Simulation summary

## orthorhombic TlUSbO6 (Imma)
DFT (r2SCAN) results
n(Tl 6s) per atom summed over filled states: 1.9
barycentre of the filled part of the Tl 6s band referenced to the valence band edge Ev: -2.98 eV
n(Tl 6p) per atom summed over filled states: 0.4
barycentre of the filled part of the Tl 6p band referenced to the valence band edge Ev: -2.30 eV
n(U 6d) per atom summed over filled states: 1.7
barycentre of the filled part of the U 6d band referenced to the valence band edge Ev: -3.34 eV

## CaZrAs (I4/mmm)
DFT (r2SCAN) results
n(Zr 4d) per atom summed over filled states: 3.3
DOS-weighted average of E − EF over occupied Zr 4d states: -1.69 eV
n(As 4s) per atom summed over filled states: 1.7
DOS-weighted average of E − EF over occupied As 4s states: -11.35 eV
n(As 4p) per atom summed over filled states: 4.4
DOS-weighted average of E − EF over occupied As 4p states: -3.36 eV

## monoclinic Rb3La2CeS6 (C2/m)
r²SCAN+rVV10 results
n(Rb 4p) per atom summed over filled states: 6.0
barycentre of the filled part of the Rb 4p band referenced to the valence band edge Ev: -11.75 eV
n(La 5d) per atom summed over filled states: 1.7
n(La 4f) per atom summed over filled states: 0.2
barycentre of the filled part of the La 4f band referenced to the valence band edge Ev: -2.49 eV
n(Ce 5d) per atom summed over filled states: 1.7

## orthorhombic La2FeC (Immm)
r²SCAN+rVV10 results
n(La 5d) per atom summed over filled states: 2.1
DOS-weighted average of E − EF over occupied La 5d states: -1.76 eV
n(La 4f) per atom summed over filled states: 0.1
DOS-weighted average of E − EF over occupied La 4f states: -1.82 eV
n(Fe 3d) per atom summed over filled states: 6.6
DOS-weighted average of E − EF over occupied Fe 3d states: -2.48 eV

## monoclinic Ni2Pd8Ag (C2/m)
DFT (r2SCAN) results
n(Ni 3d) per atom summed over filled states: 8.6
DOS-weighted average of E − EF over occupied Ni 3d states: -2.35 eV
n(Pd 4d) per atom summed over filled states: 9.3
DOS-weighted average of E − EF over occupied Pd 4d states: -2.58 eV
n(Ag 4d) per atom summed over filled states: 9.8
DOS-weighted average of E − EF over occupied Ag 4d states: -4.33 eV

## monoclinic Y4IrTe2Se (P2/m)
r²SCAN+rVV10 results
n(Te 5p) per atom summed over filled states: 4.6
DOS-weighted average of E − EF over occupied Te 5p states: -3.73 eV
n(Se 4p) per atom summed over filled states: 4.7
DOS-weighted average of E − EF over occupied Se 4p states: -4.76 eV

## orthorhombic La2Au4Al3 (Cmce)
DFT (r2SCAN) results
n(Al 3p) per atom summed over filled states: 2.3
DOS-weighted average of E − EF over occupied Al 3p states: -3.26 eV

## LaBiO3 (Pnma)
DFT (r2SCAN) results
n(Bi 6p) per atom summed over filled states: 1.4
barycentre of the filled part of the Bi 6p band referenced to the valence band edge Ev: -3.47 eV
n(O 2p) per atom summed over filled states: 4.9
barycentre of the filled part of the O 2p band referenced to the valence band edge Ev: -2.33 eV

## TlVCl2F (P4/mmm)
r²SCAN+U results
n(Tl 6s) per atom summed over filled states: 1.9
barycentre of the filled part of the Tl 6s band referenced to the valence band edge Ev: -4.59 eV
n(Tl 6p) per atom summed over filled states: 0.6
barycentre of the filled part of the Tl 6p band referenced to the valence band edge Ev: -4.42 eV
n(V 3d) per atom summed over filled states: 3.5
barycentre of the filled part of the V 3d band referenced to the valence band edge Ev: -0.91 eV

## hexagonal V3GaC2 (P63/mmc)
DFT (r2SCAN) results
n(C 2p) per atom summed over filled states: 3.3
DOS-weighted average of E − EF over occupied C 2p states: -4.81 eV

## orthorhombic Bi2Ga2Al2O9 (Pbam)
DFT (r2SCAN) results
n(Ga 4p) per atom summed over filled states: 0.8
barycentre of the filled part of the Ga 4p band referenced to the valence band edge Ev: -3.44 eV
n(Al 3p) per atom summed over filled states: 0.6
barycentre of the filled part of the Al 3p band referenced to the valence band edge Ev: -3.66 eV
n(O 2p) per atom summed over filled states: 5.0
barycentre of the filled part of the O 2p band referenced to the valence band edge Ev: -2.43 eV

## monoclinic Y4PtAsSe2 (P2/m)
DFT (r2SCAN) results
n(Y 4d) per atom summed over filled states: 2.0
DOS-weighted average of E − EF over occupied Y 4d states: -3.12 eV
n(Pt 5d) per atom summed over filled states: 9.0
DOS-weighted average of E − EF over occupied Pt 5d states: -3.66 eV
n(As 4s) per atom summed over filled states: 1.5
DOS-weighted average of E − EF over occupied As 4s states: -11.17 eV

## hexagonal La2RhGe3 (P6/mmm)
DFT (r2SCAN) results
n(La 5d) per atom summed over filled states: 2.0
DOS-weighted average of E − EF over occupied La 5d states: -2.39 eV
n(La 4f) per atom summed over filled states: 0.2
DOS-weighted average of E − EF over occupied La 4f states: -1.62 eV
n(Rh 4d) per atom summed over filled states: 8.4
DOS-weighted average of E − EF over occupied Rh 4d states: -2.32 eV

## monoclinic Hf2Ta4Ga3C3 (C2/c)
DFT (r2SCAN) results
n(Ga 4p) per atom summed over filled states: 2.2
DOS-weighted average of E − EF over occupied Ga 4p states: -3.28 eV
n(C 2p) per atom summed over filled states: 3.3
DOS-weighted average of E − EF over occupied C 2p states: -4.86 eV

## tetragonal La2Rh3IrGa4 (P-4m2)
DFT (r2SCAN) results
n(La 5d) per atom summed over filled states: 1.9
DOS-weighted average of E − EF over occupied La 5d states: -2.82 eV
n(La 4f) per atom summed over filled states: 0.2
DOS-weighted average of E − EF over occupied La 4f states: -1.91 eV
n(Rh 4d) per atom summed over filled states: 8.4
DOS-weighted average of E − EF over occupied Rh 4d states: -2.47 eV

## monoclinic LiRhP2O7 (P21)
DFT (r2SCAN) results
n(Rh 4d) per atom summed over filled states: 7.2
barycentre of the filled part of the Rh 4d band referenced to the valence band edge Ev: -2.01 eV
n(P 3p) per atom summed over filled states: 1.1
barycentre of the filled part of the P 3p band referenced to the valence band edge Ev: -6.76 eV
n(O 2p) per atom summed over filled states: 5.0
barycentre of the filled part of the O 2p band referenced to the valence band edge Ev: -4.48 eV

## NaTl2VCl6 (C2/m)
r²SCAN+U+rVV10 results
n(Tl 6s) per atom summed over filled states: 2.0
barycentre of the filled part of the Tl 6s band referenced to the valence band edge Ev: -3.43 eV
n(Tl 6p) per atom summed over filled states: 0.7
n(V 3d) per atom summed over filled states: 3.4
barycentre of the filled part of the V 3d band referenced to the valence band edge Ev: -1.84 eV
n(Cl 3p) per atom summed over filled states: 5.5

## monoclinic C12H11IN2S (Cc)
r²SCAN+rVV10 results
n(C 2p) per atom summed over filled states: 2.8
barycentre of the filled part of the C 2p band referenced to the valence band edge Ev: -5.45 eV
n(H 1s) per atom summed over filled states: 0.7
barycentre of the filled part of the H 1s band referenced to the valence band edge Ev: -6.44 eV
n(N 2p) per atom summed over filled states: 3.0
barycentre of the filled part of the N 2p band referenced to the valence band edge Ev: -7.09 eV

## tetragonal ZrIn3 (I4/mmm)
DFT (r2SCAN) results
n(Zr 4d) per atom summed over filled states: 3.3
DOS-weighted average of E − EF over occupied Zr 4d states: -2.04 eV
n(In 5s) per atom summed over filled states: 1.1
DOS-weighted average of E − EF over occupied In 5s states: -5.94 eV
n(In 5p) per atom summed over filled states: 2.0
DOS-weighted average of E − EF over occupied In 5p states: -3.67 eV

## CsLiThSe3 (Cmcm)
r²SCAN+rVV10 results
n(Cs 5p) per atom summed over filled states: 6.0
barycentre of the filled part of the Cs 5p band referenced to the valence band edge Ev: -7.38 eV
n(Th 6d) per atom summed over filled states: 2.3
n(Th 5f) per atom summed over filled states: 0.6
barycentre of the filled part of the Th 5f band referenced to the valence band edge Ev: -0.67 eV
n(Se 4p) per atom summed over filled states: 4.8

## tetragonal WMnAl2 (P4mm)
DFT (r2SCAN) results
n(W 5d) per atom summed over filled states: 5.1
DOS-weighted average of E − EF over occupied W 5d states: -2.87 eV
n(Mn 3d) per atom summed over filled states: 6.0
DOS-weighted average of E − EF over occupied Mn 3d states: -2.03 eV
n(Al 3p) per atom summed over filled states: 2.2
DOS-weighted average of E − EF over occupied Al 3p states: -4.26 eV

## triclinic ZnCrSiO5 (P-1)
r²SCAN+U results
n(O 2p) per atom summed over filled states: 5.1
barycentre of the filled part of the O 2p band referenced to the valence band edge Ev: -3.34 eV

## tetragonal Sc2MgGaC (P4/mmm)
DFT (r2SCAN) results
n(Sc 3d) per atom summed over filled states: 1.8
DOS-weighted average of E − EF over occupied Sc 3d states: -1.91 eV
n(Ga 4s) per atom summed over filled states: 1.4
DOS-weighted average of E − EF over occupied Ga 4s states: -6.05 eV
n(Ga 4p) per atom summed over filled states: 2.9
DOS-weighted average of E − EF over occupied Ga 4p states: -1.47 eV

## orthorhombic SrCdCo2F8 (Cmmm)
r²SCAN+U results
n(Cd 4d) per atom summed over filled states: 10
barycentre of the filled part of the Cd 4d band referenced to the valence band edge Ev: -6.51 eV
n(Co 3d) per atom summed over filled states: 7.1
barycentre of the filled part of the Co 3d band referenced to the valence band edge Ev: -2.14 eV
n(F 2p) per atom summed over filled states: 5.8
barycentre of the filled part of the F 2p band referenced to the valence band edge Ev: -3.54 eV

## Tl2PbGeS4 (P21/c)
r²SCAN+rVV10 results
n(Tl 6s) per atom summed over filled states: 1.9
barycentre of the filled part of the Tl 6s band referenced to the valence band edge Ev: -4.05 eV
n(Tl 6p) per atom summed over filled states: 0.9
n(Pb 6s) per atom summed over filled states: 1.9
barycentre of the filled part of the Pb 6s band referenced to the valence band edge Ev: -6.73 eV
n(Pb 6p) per atom summed over filled states: 1.5

## tetragonal La4RuBi2 (I4/mmm)
r²SCAN+rVV10 results
n(Bi 6s) per atom summed over filled states: 1.6
DOS-weighted average of E − EF over occupied Bi 6s states: -10.87 eV
n(Bi 6p) per atom summed over filled states: 3.8
DOS-weighted average of E − EF over occupied Bi 6p states: -2.40 eV

## monoclinic Mn2ZrF8·6H2O (C2/c)
r²SCAN+U+rVV10 results
n(Mn 3d) per atom summed over filled states: 5.1
barycentre of the filled part of the Mn 3d band referenced to the valence band edge Ev: -1.79 eV
n(Zr 4d) per atom summed over filled states: 1.5
barycentre of the filled part of the Zr 4d band referenced to the valence band edge Ev: -5.36 eV
n(O 2p) per atom summed over filled states: 5.1
barycentre of the filled part of the O 2p band referenced to the valence band edge Ev: -4.95 eV

## orthorhombic ZrRuGe (Ima2)
DFT (r2SCAN) results
n(Zr 4d) per atom summed over filled states: 3.0
DOS-weighted average of E − EF over occupied Zr 4d states: -2.61 eV
n(Ru 4d) per atom summed over filled states: 7.4
DOS-weighted average of E − EF over occupied Ru 4d states: -2.45 eV
n(Ge 4s) per atom summed over filled states: 1.3
DOS-weighted average of E − EF over occupied Ge 4s states: -9.56 eV

## cubic Ni3RhSe4 (P-43m)
DFT (r2SCAN) results
n(Ni 3d) per atom summed over filled states: 8.7
DOS-weighted average of E − EF over occupied Ni 3d states: -2.15 eV
n(Rh 4d) per atom summed over filled states: 8.1
DOS-weighted average of E − EF over occupied Rh 4d states: -3.61 eV
n(Se 4p) per atom summed over filled states: 4.4
DOS-weighted average of E − EF over occupied Se 4p states: -4.29 eV

## monoclinic TlNdP4O12 (P21/c)
DFT (r2SCAN) results
n(P 3p) per atom summed over filled states: 1.1
barycentre of the filled part of the P 3p band referenced to the valence band edge Ev: -5.52 eV
n(O 2p) per atom summed over filled states: 5.0
barycentre of the filled part of the O 2p band referenced to the valence band edge Ev: -2.72 eV

## orthorhombic ZrAg3In (Cmcm)
DFT (r2SCAN) results
n(In 5p) per atom summed over filled states: 2.7
DOS-weighted average of E − EF over occupied In 5p states: -2.98 eV

## tetragonal Ta3Mo2Ir (P4/mmm)
DFT (r2SCAN) results
n(Ta 5d) per atom summed over filled states: 3.8
DOS-weighted average of E − EF over occupied Ta 5d states: -2.71 eV
n(Mo 4d) per atom summed over filled states: 5.4
DOS-weighted average of E − EF over occupied Mo 4d states: -2.21 eV
n(Ir 5d) per atom summed over filled states: 7.9
DOS-weighted average of E − EF over occupied Ir 5d states: -3.82 eV